First-principles data

r²SCAN gives a neutral N interstitial in Nb7Ir6 (R-3m) (52-atom cell, Ir-rich) a ΔE_f of -0.77 eV. MACE-MPA-0 (machine-learned potential) predicts that the (100) face of Ta2Nb (I4/mmm, tetragonal) (8.2 Å film) has a specific surface energy of 2.43 J/m2. PBEsol gives Li2CdSiTe3Se (Cm, monoclinic) (remark: doubtful) a mean high-frequency relative permittivity of 7.216 and a long-wavelength index of refraction (isotropic average) of 2.686. PBEsol gives B substituting for O (site 2 of 2) in KSrNb2O6 (Cmmm) (1 in 18) a density of states N(E) averaged over approximately E_F ± 0.4 eV of 0.232 states/eV per atom. PBEsol predicts that Au2Ag3 (I4/mmm) has a density of states N(E) averaged over approximately E_F ± 0.4 eV of 0.242 states/eV per atom. SevenNet-l3i5 (machine-learned potential) gives ordered Sr0.5Ca2.5Mg2 (P4/mmm, tetragonal) a mean atomic volume of 34.6 A^3/atom. r²SCAN predicts that Lu substituting for Pd (site 1 of 2) in TiAl3-type Pd3In (I4/mmm) (16.7% Lu) has a lattice constant a of 4.690 Å, a cell length c of 6.273 Å, an average bond length at the dopant site (12 nearest neighbors) of 2.935 Å and a volumetric strain based on volume per atom of 7.322 %. PBEsol+D3(BJ) gives Zn_Hg in metacinnabar (HgS) (12.5% Zn) a calculated electronic gap between occupied and empty levels of 0.000 eV. HSE06 gives the (100) face of V4Ru4Ir5 (I4/m, tetragonal) (9.7 Å film) a workfunction of 4.56 eV. HSE06 predicts that Ti_Ru (site 1 of 3) in Ru2Ge3 (P-4c2, tetragonal) (1 in 16) (remark: doubtful: it includes the strain energy of another functional's geometry) has a ΔE_sub of 1.97 eV. WC gives the (110) face of Rh4Cu (I4/m, tetragonal) (12.6 Å film) (remark: doubtful: it includes the strain energy of another functional's geometry) a specific surface energy of 2.84 J/m2. PBEsol gives the (100) surface of Sr2CuOsO6 (I4/m) (10.7 Å film) a net magnetization of 0.00 μ_B/atom. PBEsol gives SrGeSe3 (C2/m, monoclinic) an electron effective mass m* of 0.18 m_0. HISS predicts that Gd4Nb4PO15 (P1, triclinic) has a calculated electronic gap between occupied and empty levels of 1.923 eV and a maximum local spin moment of 6.949 μ_B. r²SCAN predicts that W_Nb in Ta2NbN3 (P-6, hexagonal) (1 in 6) has a ΔE_sub of 2.74 eV. HISS gives the (110) face of tetragonal GeP (10.0 Å film) (remark: doubtful: it includes the strain energy of another functional's geometry) a specific surface energy of 0.57 J/m2.